Computed values

## tetragonal CuAl2 in I4/mcm, substitutional sulfur impurity at the copper site
RPBE results
remark: not checked against measurements
ΔE_f relative to the most stable S site (Cu-rich limit set by E_f = 0 for a native defect): 1.30 eV
ΔE_f relative to the most stable S site (Al-rich limit set by E_f = 0 for a native defect): 0.40 eV
E_f − E_f,min for S sites at mid-range chemical potentials: 0.78 eV

## CoSi2 in Fm-3m, S on Si's site
GGA-PBEsol results
remark: not checked against measurements
ΔE_f relative to the most stable S site (Co-rich limit set by E_f = 0 for a native defect): 0.00 eV
ΔE_f relative to the most stable S site (Si-rich limit set by E_f = 0 for a native defect): 0.72 eV
E_f − E_f,min for S sites at mid-range chemical potentials: 0.08 eV

## cubic CoSi in P2_13, off-center S on the Co site
r²SCAN results
remark: not checked against measurements
ΔE_f relative to the most stable S site (Co-rich limit set by E_f = 0 for a native defect): 4.51 eV
ΔE_f relative to the most stable S site (Si-rich limit set by E_f = 0 for a native defect): 1.15 eV
E_f − E_f,min for S sites at mid-range chemical potentials: 2.83 eV

## cubic Au in Fm-3m, interstitial sulfur atom
RPBE results
remark: not checked against measurements; may not be converged with the cell's size
site energy of S relative to its most favourable site, E_f − E_f,min: 0.84 eV